First-principles data

At the ωB97M-V//r2SCAN+rVV10 level, H2O adsorbed on Si(111), with one F on each top Si atom (coverage 0.87 per nm², intact) (remark: not checked against measurements; an idealized termination) shows an adsorption energy (negative if bound) of -0.31 eV.